tin monoxide, nanosheet | r2SCAN | VBM depth below vacuum 5.78 eV
WMo3O12, sheet, +2% biaxial strain in its plane | r2SCAN (remark: doubtful) | VBM depth below vacuum 9.11 eV
antimony telluride, nanosheet, +0.8% uniaxial strain along a shortest lattice vector | PBEsol | VBM depth below vacuum 4.95 eV
ScSbSe2Te, nanosheet | WC (remark: doubtful) | VBM depth below vacuum 6.04 eV
ordered GaSe0.5S0.5, nanosheet, +1% biaxial strain in its plane | PBE (remark: doubtful) | VBM depth below vacuum 6.09 eV
WSSe, nanosheet, +1% uniaxial strain along a shortest lattice vector | HSE06@PBE | VBM depth below vacuum 5.54 eV
MoSeTe, sheet, +1.5% uniaxial strain in its plane, at right angles to a shortest lattice vector, other dimensions held | HSE06@PBE (remark: doubtful) | VBM depth below vacuum 5.58 eV
HfSn3Se6S2, nanosheet, +0.75% biaxial strain in its plane | PBE0@PBE | VBM depth below vacuum 7.02 eV
CuAlI4, nanosheet, -0.5% biaxial strain in its plane | PBE+D3(BJ) | VBM depth below vacuum 4.69 eV
BO2N, nanosheet, -1% uniaxial strain in its plane, at right angles to a shortest lattice vector | rev-vdW-DF2 (remark: doubtful) | VBM depth below vacuum 7.83 eV
PbO, sheet | HSE06 | VBM depth below vacuum 5.32 eV
HfTiS2Se2, sheet | r2SCAN | VBM depth below vacuum 5.65 eV